DFT results

compound & space group & case & method & total energy per atom referenced to zero strain [meV atom⁻¹] & mean in-plane normal stress in the tension-positive convention [GPa] \\
\hline
zincblende BeS & F$\bar{4}$3m & biaxially strained by +2% in the (111) plane & DFT (PBEsol) & 7.412 & 4.325 \\